Simulation summary

We ran r2SCAN on Au on Ru's site in amorphous Ru50Ti50 (mean over sites) (remark: not checked against measurements; a learned potential made the glass; some hops end in hardly any well; sites were chosen for an easy hop of the host's atom) and found that its migration energy for exchange with a neighbouring Ru vacancy is 0.45 eV.